gaseous Cr(CO)5⁺, doublet, cation of: pentacarbonylchromium by ωB97X-D3(BJ) (remark: a ground state's spin is unsure) => net atomic charge of chromium in the Hirshfeld scheme 0.42 e, algebraically smallest Hirshfeld charge of an individual carbon monoxide ligand 0.11 e, highest net charge on an individual carbonyl ligand from Hirshfeld population analysis 0.12 e, integrated spin density on the Cr atom (Hirshfeld partitioning) 0.90, minimum Hirshfeld spin population of an individual coordinated CO 0.01, max Hirshfeld ρ_spin on one CO ligand 0.05